DFT results

crystal  symmetry  functional  volume [Å³ per atom]
YSn  P21/m  MACE-MPA-0 (machine-learned potential)  27.7
hexagonal Mo1 Ru5  P$\bar{6}$2m  AM05  13.6